Calculated properties

With r2SCAN, we obtain for Zr36IrAl17C18 (space group Amm2) an atomic volume of 17.3 Å3/atom.